Computed values

Li₄Si₃(BF₄)₄F₁₂ (No. 146)
functional: G0W0 with the Bethe-Salpeter equation (from r2SCAN)
calculated optical bandgap at the G0W0/BSE level: 11.27 eV
lowest direct exciton energy (G0W0+BSE): 11.27 eV
calculated exciton binding energy Eb accounted for in the optical band gap: 2.22 eV